Calculated properties

We ran DD-PBE0 on HSE06 geometries on an oxygen divacancy in theta-Al2O3 (charge +1, spin 1/2, on the O site with 3 Al at a mean 1.83 Å and the O site with 3 Al at a mean 1.79 Å, about C1 symmetry, nucleus: O with 3 Al at 1.76 to 1.88 Å, 1.78 Å from the atom with the most spin) (remark: this charge is never the stable one) and found that its isotropic ¹⁷O hyperfine coupling a is -12.9 MHz, its axial ¹⁷O hyperfine coupling b (A∥ = a + 2b) is -4.21 MHz, its quadrupole coupling eQVzz/h of ¹⁷O is 4.18 MHz and its net spin on the atom (in its Voronoi cell) is 0.028 electrons.
We ran PBEsol on HSE06 geometries on Al on Zr's site next to Ge on Zr's site in monoclinic ZrO2 in P21/c (charge 0, spin 1/2, about C1 symmetry, nucleus: O with 1 Al at 1.96 Å and 2 Zr at 2.02 to 2.04 Å, 2.5 Å from the atom with the most spin) (remark: a lower, rearranged state exists) and found that its isotropic ¹⁷O hyperfine coupling a is -6.20 MHz, its axial ¹⁷O hyperfine coupling b (A∥ = a + 2b) is -11.1 MHz, its quadrupole coupling eQVzz/h of ¹⁷O is -0.71 MHz and its net spin on the atom (in its Voronoi cell) is 0.069 electrons.
We ran r2SCAN on HSE06 geometries on Al on Zr's site next to Ta on Hf's site in HfZrO4 in Pc (polar orthorhombic phase, Hf and Zr in alternate (001) planes, charge +1, spin 1/2, about C1 symmetry, nucleus: O with 1 Al at 1.98 Å, 1 Zr at 2.04 Å and 1 Hf at 2.15 Å, 2.43 Å from the atom with the most spin) (remark: a lower, rearranged state exists; in a test radical the isotropic part was over 25% off the all-electron value) and found that its isotropic ¹⁷O hyperfine coupling a is -32.0 MHz and its axial ¹⁷O hyperfine coupling b (A∥ = a + 2b) is -25.5 MHz.
When a titanium atom occupying a hafnium lattice site neighboring a native oxygen interstitial in polar orthorhombic HfO2 in Pca2_1 (charge -1, spin 1/2, about C1 symmetry, nucleus: O with 1 Ti at 1.92 Å, 1 O at 2.02 Å and 2 Hf at 2.08 to 2.39 Å, part of the defect, 2.02 Å from the atom with the most spin) is calculated with PBEsol on HSE06 geometries (remark: this charge is never the stable one; the electron may be partly the host's own), the isotropic ¹⁷O hyperfine coupling a is -57.5 MHz, the axial ¹⁷O hyperfine coupling b (A∥ = a + 2b) is -57.2 MHz, the quadrupole coupling eQVzz/h of ¹⁷O is -5.18 MHz and the net spin on the atom (in its Voronoi cell) is 0.361 electrons.